We ran r2SCAN on Li6Sr3Ta2O11 (Pmma) and found that its depth of the self-trapped hole's level is 2.46 eV and its hole self-trapping energy is 0.95 eV. When Al2Si2O5(OH)4 (P1) is calculated with r²SCAN+rVV10, the depth of the self-trapped hole's level is 3.09 eV and the hole self-trapping energy is 1.35 eV. We ran r2SCAN on K2TaF7 (P21/c) and found that its depth of the self-trapped hole's level is 4.52 eV and its hole self-trapping energy is 2.00 eV. When RbSmO2 (R-3m) is calculated with r2SCAN, the depth of the self-trapped hole's level is 1.33 eV and the hole self-trapping energy is 0.48 eV. When Tl2SrTa2O7 (I4/mmm) is calculated with r2SCAN, the depth of the self-trapped hole's level is 1.71 eV and the hole self-trapping energy is 0.49 eV. We ran r2SCAN on BaCl2·H2O (Pnma) and found that its depth of the self-trapped hole's level is 3.07 eV and its hole self-trapping energy is 1.04 eV. We ran r2SCAN on BaSn(PO4)2 (C2/m) and found that its depth of the self-trapped hole's level is 2.41 eV and its hole self-trapping energy is 0.95 eV.